First-principles data

According to r²SCAN+rVV10, a wurtzite GaN(0001) film sandwiched between N-terminated VN(111) electrodes under short-circuit conditions (8 cation planes thick, rock-salt VN strained to fit the film, abrupt single-domain model, at the interface that the polarization points away from) (remark: not checked against measurements; an electrode reconstructed) has an out-of-plane separation Δz between the film's outermost cations and the electrode's terminating plane of 3.08 Å, a buckling of the first electrode layer of 1.15 Å, a Bader charge per unit area of the electrode half nearer the interface of 3.06 e/nm², an average atoms-in-molecules (AIM) charge q(N) of the film's outermost nitrogen of -1.48 e and a greatest out-of-plane protrusion of the film's N atoms past its interfacial cation layer of 0.82 Å.
According to rev-vdW-DF2, the reaction SiH3Cl* → SiH2Cl* + H* on Si-terminated IrSi(011) (axes b < a < c) precovered with 7.6 Si per nm² (1.57 nm² cell) (remark: not checked against measurements) has a reaction energy at infinite separation of the adsorbed species of -0.92 eV.
At the ωB97M-V//r²SCAN+rVV10 level, acetic acid adsorbed on GaN(10-10), with one F on each top Ga and one H on each top N (1.01 intact molecules per nm²) (remark: not checked against measurements) shows an adsorption energy, defined as E(adsorbate/surface) − E(surface) − E(free adsorbate) of -1.02 eV.
According to PBEsol on r²SCAN geometries, Mg on Hf's site (3.0 Å into the orthorhombic Hf0.5Zr0.5O2 from the electrode's outer plane that the polarization points towards; nearest its centre are Mg at 0.0 Å, O at 2.0 Å and O at 2.1 Å) in a stack of orthorhombic Hf0.5Zr0.5O2 between TiN(111) electrodes with 5.6 more O per nm² (remark: atoms' shifts narrowly missed their lab check; one small model of the interface; the oxide has a head-to-head domain wall) has an initial-state O 1s binding energy shift due to the defect, for a single atom 2.0 Å from the defect centre of -0.46 eV, a mean initial-state O 1s core-level shift (CLS) in binding energy due to the defect for 2 atoms at 2.1 Å from its centre (lower in value of 2 inequivalent sets there) of -0.59 eV, a defect-induced O 1s core-level binding energy shift (initial-state approximation, single atom at 2.1 Å from the defect centre, higher-valued of 2 groups there) of -0.54 eV, an initial-state O 1s binding energy shift due to the defect, for a single atom 2.2 Å from the defect centre of -0.46 eV, an initial-state O 1s binding energy shift due to the defect, for a single atom 2.7 Å from the defect centre of -0.42 eV and an initial-state O 1s binding energy shift due to the defect, for a single atom 3.0 Å from the defect centre of -0.27 eV.
According to ωB97M-V/C-PCM//B3LYP-D4, the aqueous cleavage of the Sc-O bond of Sc(OH)F(H2O)-OSc(OH)2(H2O) (a cluster model of Sc2O3) by H3PO4 (3 further explicit waters, etchant at 1 mol/L, a path on which the metal first binds the new group) (remark: this method missed its lab check; the metal has fewer neighbors than in many solids, so may react far more easily than its film; the metal may hold too few waters; ωB97M-V's barriers on metals are below measured ones; forms with a further bridge, which can be much lower, were left out) has a ΔG‡(25 °C, largest rise from reactants or any earlier minimum) of 62.5 kJ mol⁻¹ and a lg(k/s⁻¹) per bond from Eyring theory at 25 °C and c(etchant) = 1 mol/L of 1.8.
At the r²SCAN with a full core hole level, an O atom (neighbours Ga at 1.84 Å (which has 4 O), Ga at 1.88 Å (5 O), Ga at 2.07 Å (5 O)) in a-In-Ga-O (cation ratio In:Ga = 1:5) (quenched sample no. 1, free of defects, convolved with a 1 eV broadening function, energies calibrated on the observed peak of ZnO) (remark: such values missed their lab check; a learned potential made the glass) shows an onset energy of the oxygen K-edge NEXAFS spectrum at the 0.25 Mb level of 532.66 eV, a centre of gravity of the oxygen K-edge X-ray absorption spectrum over 528–548 eV of 538.93 eV, an O K-edge XAS peak position (1st of 4 peaks) of 534.3 eV, an O K-edge absorption peak energy (2nd of 4 peaks) of 536.2 eV, an energy position of peak 3 of 4 in the O K-edge absorption spectrum of 539.8 eV and an oxygen K-edge absorption peak energy (4th of 4 peaks) of 544.9 eV.
According to rev-vdW-DF2, atomic O adsorbed on Si-terminated Mo₃Si(110) precovered with 14.8 Si per nm² (slab cell with a surface area of 1.35 nm²) (remark: this method missed its lab check on clean surfaces; the surface itself rearranges; the layer has a lower arrangement that the search missed) has a formation energy w.r.t. H₂O(g) + H₂(g) of -1.64 eV and a shift in adsorption energy vs. the clean surface (positive if weaker) of -0.98 eV.
At the DFT-PBEsol level, the band of the antisymmetric C-H stretch of CH2 bonded to O and Ru (one mode per cell) at the reacting site after the step OMe* → H2C=O* + H* (earlier: OMe is adsorbed alone) on bare ruthenium (0001) substrate (1.0 nm² per periodic cell) (remark: not checked against measurements; the product may have lower forms) shows an out-of-plane IR intensity per cell of 0.0 km/mol.
At the BEEF-vdW on rescaled rev-vdW-DF2 geometries level, subsurface sulfur occupying an interstitial position in Ta(110) (1.6 sulfur atoms per nm², in the most stable of the sites lying up to 2.15 Å under the surface) (remark: the same calculation in rev-vdW-DF2 missed its lab check on pure metals; a host atom moved far off its site) shows a S absorption energy relative to H₂S(g) − H₂(g) (negative if exothermic) of -0.08 eV and a ΔE relative to on-surface S of 3.26 eV.
At the r²SCAN molecular dynamics level, one impact of a neutral 50 eV Ar atom on reconstructed F-terminated a-SiO₂ surface (incident 30° off normal, on a line 1.24 Å from O 2.6 Å below the top and 1.90 Å from Si 4.0 Å below the top, slab at 0 K, depth measured down from the highest host atom, negative above it) (remark: one trajectory, not a mean; a learned potential made the glass) shows a projectile nearest-neighbour distance after 26.2 fs of 1.82 Å, a projectile nearest-neighbour distance after 29.8 fs of 1.69 Å, a projectile nearest-neighbour distance after 45 fs of 2.53 Å, a projectile nearest-neighbour distance after 65.4 fs of 2.00 Å, a projectile nearest-neighbour distance after 94.7 fs of 2.54 Å and a projectile nearest-neighbour distance after 117.7 fs of 3.42 Å.
According to DFT-r2SCAN, the (Hf_{Al} + V_{N}) complex in 2H-aluminum nitride (total spin moment of 0 μB in the +2 charge state and 1 μB in the +1 charge state) (remark: the pair isn't bound at some charges; such energies were too low in their lab check) has an E_em for electron capture at q = +2 (vertical, if radiative) of 1.94 eV, a vertical optical ionization energy, electron to the conduction band, initial charge state +1 of 3.36 eV, a vertical emission energy for recombination of a valence band hole with the defect in charge state +1 of 1.55 eV and a vertical excitation energy from the VBM to the defect level, initial charge state +2 of 2.97 eV.
According to ωB97M-V//ωB97X-D3(BJ), the gas-phase reaction Si(CH3)3(NHSi(CH3)3) + Si(NH2)(OSiH3)3 → Si(CH3)3(NH2) + Si(CH3)3(NHSi(OSiH3)3) (second reactant: a molecular model of an amino group on oxide; surface modeled: silicon oxynitride) (remark: not checked against measurements) has a 298 K activation enthalpy for the singlet channel measured from the separated-reactant asymptote of 89.4 kJ mol⁻¹.
At the DD-r²SCAN level, the (Ga_{Si} + V_{Ge}) complex in zinc-blende SiGe (space group F4̄3m, #216) (chemically ordered alloy, total spin moment of 1 μ_B in the 0 charge state and 2 μ_B in the -1 charge state) (remark: the same atoms are lower as another defect; the spin is unsure) shows a mass-weighted displacement ΔQ between charge states 0 and -1 of 3.42 amu^½ Å and a maximum ionic displacement between the 0 and -1 charge states of 0.22 Å.
At the binary-encounter-Bethe (BEB) theory on G0W0 levels//ωB97X-D3(BJ) level, gaseous ScCp2Br (name: bromobis(cyclopentadienyl)scandium) (remark: not checked against measurements) shows a 70 eV total electron ionisation (EI) cross-section of 32.2 Å², a 100 eV total electron ionisation (EI) cross-section of 30.9 Å², a 200 eV total electron ionisation (EI) cross-section of 24.0 Å², a 500 eV total electron ionisation (EI) cross-section of 13.9 Å² and a 1000 eV total electron ionisation (EI) cross-section of 8.39 Å².
At the rev-vdW-DF2//r²SCAN+rVV10 level, the etch step HCl(g) → Cl (on 1 Si) + H (on 1 N) (HCl splitting its H-Cl bond, starting over Si and N) on pristine β-Si₃N₄(101̄0) (A_cell = 1.32 nm²) (remark: not checked against measurements) shows a ΔE_rxn from isolated reactants to product of -3.97 eV.
According to ωB97M-V//r²SCAN+rVV10, the reaction OH* + EtOH → OEt* + H2O (surface group's replacement) on hydroxylated wurtzite ZnO(0001), with 5.6 bridging OH per nm² (1.08 nm² cell) (remark: not checked against measurements; the polar slab has an unscreened field; the product isn't quite the equation's) has a reaction energy from separated reactants to separated products of -0.12 eV, a reaction energy excluding product desorption (separated reactants to adsorbed products) of -1.13 eV and an energy required to desorb the gaseous product of 1.02 eV.
At the RPBE//r²SCAN+rVV10 level, the reaction I(g) → I(surface) on I/CoSi₂(111) (Si-Co-Si trilayer termination) at 0.9 I nm⁻², from the clean surface (1.10 nm² slab cell) (remark: not checked against measurements) shows a mean differential reaction energy over the range from zero to this coverage of -2.01 eV.
At the DFT-r2SCAN level, an O atom (bonded to 3 In and 1 Zn; 2.97 Å from the defect) at an O vacancy holding one H (charge -1; as H on metal; the missing O was bonded to 3 In and 1 Zn; nearest metals In at 1.9 Å, In at 2.1 Å, In at 2.6 Å, Zn at 2.7 Å and In at 2.9 Å) in a-In-Zn-O (cation ratio In:Zn = 2:1) (remark: not checked against measurements; a learned potential made the glass; it may ionize in a larger cell; metals trap two of the electrons, and in HSE06 such forms are almost never as stable as charge +1; without the cell's charged background, about 0.2 eV higher per unit of positive charge; with the core hole its sign may differ) shows an initial-state O 1s binding energy relative to the average for oxygen in the defect-free film of 0.04 eV and a defect-induced initial-state shift in the O 1s binding energy of the same atom of 0.28 eV.
At the one-shot HSE06 on r²SCAN+rVV10 orbitals and geometries level, a free-standing (001) film of 10 cation layers cut from rutile (P42/mnm) TiO2 (2×2 cell, with 4 HF taken up on each face per 84 Å² cell) (remark: not checked against measurements) shows an E_surf (mean of both faces, relative to the crystal and free HF at 0 K) of -0.06 J/m² and an adsorption energy per HF relative to the bare film (negative if favorable) of -1.803 eV.
At the optB88-vdW//rev-vdW-DF2 level, RuO₄ adsorbed on RuAl(110) exposing both Al and Ru atoms (remark: the same calculation in rev-vdW-DF2 missed its lab check) shows an energy of adsorption (negative = exothermic) of -6.66 eV and a ΔE_f (vs. Ru(s), H₂O(g), H₂(g)) of -0.57 eV.
According to DFT-HSE06, the (Mg_{Al} + Mg_{Al}) complex in θ-aluminum oxide (energetically preferred configuration in each charge state) (remark: the pair may not be bound; the supercell may bias an open shell's anisotropy; not checked against measurements) has a biaxial strain coefficient of the formation energy ((001) plane, tensile strain positive) in charge state -1, Fermi energy at the valence-band maximum of -253 meV/% and a strain coefficient of the formation energy for uniaxial stress along [100], tension positive, charge state q = -1, E_F = VBM of -50 meV/%.
According to HSE06 on r²SCAN geometries, an O atom (bonded to 4 In; 2.93 Å from the defect) at two interstitial H from a split H2 (charge 0; as one H on metal and a hydroxyl; the metals nearest to either H are In at 1.8 Å, Ga at 2.3 Å, In at 2.7 Å, In at 2.7 Å and In at 2.8 Å) in a-In-Ga-O (cation ratio In:Ga = 1:1) (remark: such values missed their lab check; a learned potential made the glass; the sign means little, as η is near 1) has an electric quadrupole coupling constant C_Q of the O-17 nucleus of -1.79 MHz.
At the r²SCAN with HSE06 band edges level, the Rh_{Ga} defect in alpha-gallium(III) oxide (remark: the carriers may be the host's own; a charge may not be stable; a further charge may be stable) shows a highest stable charge q of 3 e.
At the r²SCAN+rVV10//rev-vdW-DF2 level, surface decomposition of CH₂C(CH₂)NH* to CH₂C(CH₂)N* + H* on the Al termination of NiAl(100) (remark: not checked against measurements) shows a reaction energy at infinite separation of the adsorbed species of -0.65 eV.
According to DFT-HSE06, a near-interface V_Si at SiO₂/relaxed Si₀.₇₅Ge₀.₂₅(001) (1.2 Å into the Si0.75Ge0.25 from interface 1, at a site bonded to 1 Ge + 1 O + 2 Si) (remark: one site in one model; includes a wider rearrangement of the stack; its rebonding leaves an atom further out short of a bond; not converged with the cell's size; this method missed its lab check) has a trap energy E_T − E_V for the -1/-2 transition, with respect to the a-SiO₂ valence band of 5.13 eV and a separation between the amorphous SiO₂ conduction-band edge and the -1/-2 trap level, E_C − E_t of 2.34 eV.
At the r²SCAN on r²SCAN+rVV10 geometries level, an S atom (in SH; bonded to H, and to Ge of the surface) of the adsorbed product of the step H2S → SH* + H* (H2S dissociates at a bond to H) on unpassivated germanium (100) in the p(2×2) tilted-dimer structure (at a coverage of 0.78/nm²) (remark: the product may have lower forms) shows a net Bader charge of the sulfur atom in the ground state of -0.37 e, a Bader charge on core-ionised S, counting the hole's positive charge of -0.25 e and an adsorbate Bader electron gain in the core-hole state (overstates charge transfer) of 0.47.
According to DFT-r2SCAN, a Zn atom (bonded to 4 O; 3.41 Å from the defect) at interstitial H (charge +1; as a hydroxyl; nearest metals Zn at 2.4 Å, In at 2.5 Å, Zn at 2.5 Å, In at 2.6 Å and Zn at 2.7 Å) in amorphous oxide with a metal composition of In:Ga:Zn = 1:1:4 (remark: not checked against measurements; a learned potential made the glass; includes a lasting rearrangement of the glass; without the cell's charged background, about 0.2 eV higher per unit of positive charge; with the core hole its sign may differ) has an initial-state Zn 1s binding energy relative to the average for zinc in the defect-free film of -0.31 eV and a defect-induced initial-state shift in the Zn 1s binding energy of the same atom of -0.27 eV.
According to rev-vdW-DF2, atomic I adsorbed on Si-terminated tetragonal MoSi2(112) precovered with 14.5 F per nm² (1.24 nm² cell) (remark: the surface itself rearranges; the layer rearranges into a higher form than its reference, and a lower one may exist; the layer has a lower arrangement that the search missed; may include a further rebuilding of the surface) has a net charge of the adsorbed species by Bader analysis of -0.29 e, a ΔWF on adsorption of -0.49 eV and a highest unscaled harmonic adsorbate frequency ω_max of 144 cm⁻¹.
At the PBE0-D3(BJ)/SMD//B3LYP-D4 level, the aqueous cleavage of the Si-Si bond of SiF-Si at a corner of a ten-atom cage cut from silicon and capped with H, as on a (111) face (a cluster model of silicon) by acid hydrolysis with H3O⁺ (3 further explicit waters, etchant at 1 mol/L, a second alternative to the lowest path found, associative path) (remark: this method missed its lab check; a structure keeps a stray imaginary mode; probably too high, as the hydronium must stay beside the bond) shows a ΔG‡(25 °C, largest rise from reactants or any earlier minimum) of 168.1 kJ mol⁻¹.
According to binary-encounter-Bethe (BEB) theory on G0W0 levels//ωB97X-D3(BJ), gaseous ZrF(NMe2) (name: (dimethylamido)fluorozirconium) (remark: not checked against measurements; a ground state's spin is unsure) has a maximum total electron ionization cross section σ_max of 15.5 Å² and an energy of the electron-impact ionisation cross-section maximum of 72 eV.
According to DFT-PBEsol, the band of the in-plane vibration of H bonded to three Mo (mixed with the up-and-down vibration of H bonded to three Mo; the higher in wavenumber of 2 such; one mode per cell) at the reacting site after the step H2O → OH* + H* (H2O dissociates at a bond to H) on Mo(110), with half a layer of O in threefold hollows (2×1) (1.1 nm² cell) (remark: such values missed their lab check in r2SCAN+rVV10; the product may have lower forms) has a harmonic normal-mode frequency of 868 cm⁻¹.
At the r²SCAN+rVV10 level, a single Au adatom on Cu(100) under 3% of biaxial compression shows a minimum adatom–Cu distance in the ground-state adsorption geometry of 2.54 Å, an elevation above the unadsorbed surface's outermost atom at the energetically lowest site of 1.87 Å, a net Bader charge at the lowest-energy adsorption site of -0.38 e and an adatom local spin magnetic moment, magnitude, by Hirshfeld analysis at the energetically most favourable site of 0.00 Bohr magnetons.